Relaxed structures from a DFT study of the reaction Cl(g) + H* → HCl(g) (abstraction by a radical) at a surface C atom on H-covered diamond(001)-2×1

They can include metastable forms and reference structures, such as a clean host or a free molecule. Learned potentials proposed many of the starting structures, and made any amorphous part.

A slab (C112ClH32, net moment 1 μB), relaxed in r2SCAN+rVV10 with the first 48 atoms held:
145
Lattice="10.0618 0 0 0 10.0618 0 0 0 22.5" pbc="T T F"
H 0 2.59 6
H 2.515 2.59 6
H 5.031 2.59 6
H 7.546 2.59 6
H 0 4.957 6
H 2.515 4.957 6
H 5.031 4.957 6
H 7.546 4.957 6
H 0 7.62 6
H 2.515 7.62 6
H 5.031 7.62 6
H 7.546 7.62 6
H 0 9.988 6
H 2.515 9.988 6
H 5.031 9.988 6
H 7.546 9.988 6
C 0 2.973 7.01
C 2.515 2.973 7.01
C 5.031 2.973 7.01
C 7.546 2.973 7.01
C 0 4.573 7.01
C 2.515 4.573 7.01
C 5.031 4.573 7.01
C 7.546 4.573 7.01
C 0 8.004 7.01
C 2.515 8.004 7.01
C 5.031 8.004 7.01
C 7.546 8.004 7.01
C 0 9.604 7.01
C 2.515 9.604 7.01
C 5.031 9.604 7.01
C 7.546 9.604 7.01
C 1.258 0 7.785
C 3.773 0 7.785
C 6.289 0 7.785
C 8.804 0 7.785
C 1.258 2.515 7.785
C 3.773 2.515 7.785
C 6.289 2.515 7.785
C 8.804 2.515 7.785
C 1.258 5.031 7.785
C 3.773 5.031 7.785
C 6.289 5.031 7.785
C 8.804 5.031 7.785
C 1.258 7.546 7.785
C 3.773 7.546 7.785
C 6.289 7.546 7.785
C 8.804 7.546 7.785
C 1.265 1.258 8.622
C 3.766 1.258 8.622
C 6.297 1.258 8.621
C 8.795 1.258 8.621
C 1.265 6.289 8.622
C 3.766 6.289 8.622
C 6.297 6.289 8.621
C 8.795 6.289 8.621
C 1.267 3.773 8.782
C 3.764 3.773 8.782
C 6.3 3.773 8.782
C 8.792 3.773 8.782
C 1.268 8.804 8.782
C 3.763 8.804 8.782
C 6.299 8.804 8.783
C 8.794 8.804 8.783
C 0 1.257 9.496
C 5.031 1.257 9.496
C 0 6.29 9.496
C 5.031 6.29 9.496
C 2.515 1.257 9.597
C 7.546 1.258 9.597
C 0.001 3.773 9.583
C 5.03 3.773 9.583
C 2.515 6.29 9.597
C 7.546 6.289 9.597
C 0 8.804 9.585
C 5.031 8.804 9.585
C 2.515 3.773 9.684
C 7.546 3.773 9.685
C 2.515 8.804 9.686
C 7.546 8.804 9.686
C 0 0.015 10.39
C 5.031 0.015 10.39
C 5.033 2.5 10.387
C 10.059 2.5 10.387
C 5.033 5.046 10.387
C 10.059 5.046 10.387
C 0 7.532 10.39
C 5.031 7.531 10.39
C 2.515 0.013 10.571
C 7.546 0.013 10.572
C 2.515 2.503 10.57
C 7.546 2.502 10.571
C 2.515 5.043 10.57
C 7.546 5.044 10.571
C 2.515 7.533 10.571
C 7.546 7.534 10.572
C 1.169 0.015 11.38
C 3.862 0.015 11.381
C 6.199 0.015 11.381
C 8.894 0.015 11.381
C 1.17 2.503 11.376
C 3.862 2.503 11.376
C 6.199 2.502 11.379
C 8.894 2.502 11.379
C 1.17 5.043 11.376
C 3.862 5.043 11.376
C 6.199 5.044 11.379
C 8.894 5.044 11.379
C 1.169 7.531 11.38
C 3.862 7.531 11.381
C 6.198 7.532 11.381
C 8.894 7.532 11.381
C 0.814 1.26 12.203
C 4.217 1.26 12.203
C 5.84 1.259 12.204
C 9.253 1.259 12.204
C 0.815 3.773 12.169
C 4.216 3.773 12.169
C 5.84 3.773 12.177
C 9.253 3.773 12.177
C 0.814 6.286 12.203
C 4.217 6.286 12.203
C 5.84 6.287 12.204
C 9.253 6.287 12.204
C 0.814 8.804 12.178
C 4.217 8.804 12.178
C 5.843 8.804 12.178
C 9.25 8.804 12.178
H 1.252 1.275 13.205
H 3.779 1.275 13.205
H 6.272 1.262 13.209
H 8.821 1.262 13.209
H 1.253 3.774 13.177
H 3.778 3.774 13.177
H 6.254 3.773 13.188
H 8.838 3.773 13.188
H 1.253 6.271 13.205
H 3.778 6.271 13.205
H 6.272 6.285 13.209
H 8.821 6.285 13.209
H 1.237 8.804 13.186
H 3.794 8.804 13.186
H 6.265 8.804 13.186
H 8.827 8.804 13.186
Cl 2.509 3.792 15.157
